Calculated properties

Within PET-OMat-S (machine-learned potential), neutral Ga on the Sr site (Ga_Sr) in SrLaGaO4 (strontium lanthanum gallate) in Imm2 (under -1.5% of biaxial strain in the (100) plane, 35-atom cell, from the pure elements) is found to have a formation energy E_f of 4.36 eV. Within DFT (PBEsol), Mg3AlSi8 in R-3m is found to have a theoretical band gap of 0.00 eV.